First-principles data

RbNaCuP (space group P21/m), neutral P vacancy, 32-atom cell
functional: DFT-PBEsol
remark: doubtful: the moment doesn't fit the electron count, so bands are partly filled on this k-mesh
net spin magnetization integrated over the cell: 0.666 μ_B
maximum spin magnetic moment on a single atom: 0.021 μ_B

InGa4AsSb4 (space group Cm), neutral Ga vacancy (site 2 of 4), 30-atom cell
functional: DFT-PBEsol
remark: doubtful
net spin magnetization integrated over the cell: 0.193 μ_B
maximum spin magnetic moment on a single atom: 0.017 μ_B